At the r2SCAN+rVV10 shifted to the HSE06 gap level, LiBr·2H2O (space group P2_1/c, no. 14) shows a direct absorption onset at α = 1 μm⁻¹ of 5.80 eV, a calculated energy difference ΔE (absorption onset minus band gap) of 0.06 eV, a direct absorption onset at α = 10 μm⁻¹ of 6.44 eV, a direct absorption coefficient at 589 nm of 0.00 per μm and an ideal solar cell efficiency η (thickness L = 0.5 μm, direct absorption) of 0.0 %.
At the r2SCAN+rVV10 level, Ba2 Cu1 Sr1 (space group Cmcm, no. 63) shows a density of 4.00 g/cm3.
According to r²SCAN, Nb1 O3 Sr1 (space group R-3c, no. 167) has an E_form of -3.09 eV atom⁻¹.
According to r2SCAN+rVV10, Cl4 H1 Pu1 (space group P-1, no. 2) has a Pu spin moment magnitude (with SOC) of 4.53 μ_B and a net μ_spin (SOC) of 4.85 μB per formula unit.